Computed values

Calculations on SrCu2SiSe4 (I-42m, no. 121) with r2SCAN meta-GGA yield a mass density of 5.06 g/cm3, an E_hull (compound itself excluded from the hull) of 47 meV/atom and an E_coh per atom of 3.88 eV per atom.
With r2SCAN meta-GGA, we obtain for HfTi2C3 (P-3m1) a calculated bandgap energy of 0.00 eV.
With GGA-PBEsol, we obtain for Mo2RePt3 (Pmma, no. 51) an E_f of -0.28 eV per atom.
With r2SCAN meta-GGA, we obtain for Ti2Ge (I4/mmm, no. 139) an E_f of -0.65 eV per atom.
With r2SCAN meta-GGA, we obtain for Sr2CeRuO6 (P21/c, no. 14) an E_f of -2.73 eV per atom.
With r2SCAN+D4, we obtain for Ga2GeS2 (P-3m1) a G of 24 GPa and an elastic modulus of 59 GPa.
With r2SCAN+rVV10, we obtain for Li2VF6 (P-1, no. 2) an atomic volume of 10.1 Å3/atom.
As measured, Li2HfO3 (Cc) has a density of 6.54 g/cm³ (directly measured, not X-ray density). Calculations on Li2HfO3 (C2/c) with r2SCAN meta-GGA yield a mass density of 6.69 g/cm3, an E_hull (compound itself excluded from the hull) of -23 meV/atom and an E_coh per atom of 6.01 eV per atom.
Calculations on Zr8ZnAl5 (111) (Cmmm, no. 65) with r2SCAN meta-GGA yield a surface energy γ of 1.93 J m⁻².
With HSE06 hybrid DFT, we obtain for Na8TiAs4 (Fd-3m) a calculated bandgap energy of 1.77 eV.
With r2SCAN meta-GGA, we obtain for Ba3SiO4 (I4/mcm) a magnetic moment per atom of 0.00 μB per atom.
Calculations on ordered Mg0.25Zn0.75Te (I-42m, no. 121) with r2SCAN meta-GGA yield a bulk modulus of 46 GPa.
With r2SCAN+rVV10, we obtain for KInGe4Se10 (I-4, no. 82) a calculated bandgap energy of 2.02 eV.
With r2SCAN meta-GGA, we obtain for BeMoN2 (P63mc) a mass density of 6.28 g/cm3, an E_hull (compound itself excluded from the hull) of -78 meV/atom and an E_coh per atom of 5.67 eV per atom.
Calculations on CoCrO4 (R-3, no. 148) with r2SCAN+U+rVV10 yield an E_f of -1.44 eV per atom.
With r2SCANh, we obtain for Ca4SnAs4 (P-421c, no. 114) a magnetic moment per atom of 0.00 μB per atom.
Calculations on K2TlIn9Ga6O24 (P-3m1) with r2SCAN meta-GGA yield an atomic volume of 12.4 Å3/atom.
Calculations on TlCd15Be4S20 (P1, no. 1) with r2SCANh yield an E_f of -0.85 eV per atom.
With r2SCAN meta-GGA, we obtain for ZrV2O4 (P3121, no. 152) a calculated smallest valence-to-conduction band separation at the same k-point of 0.51 eV.
With r2SCAN meta-GGA, we obtain for Nb3WIr2Pt6 (Amm2, no. 38) an atomic volume of 15.5 Å3/atom.
Calculations on SiAs4Te7 (P-3m1) with r2SCAN+rVV10 yield a magnetic moment per atom of 0.00 μB per atom.
Calculations on ScGe4Te2 (R-3m) with r2SCAN meta-GGA yield an E_f of -0.41 eV per atom.
With r2SCAN+rVV10, we obtain for K2CN2 (C2/m, no. 12) an E_f of -0.63 eV per atom.
Calculations on BaPbAlTaO6 (F-43m, no. 216) with r2SCAN meta-GGA yield a G of 104 GPa and an elastic modulus of 263 GPa.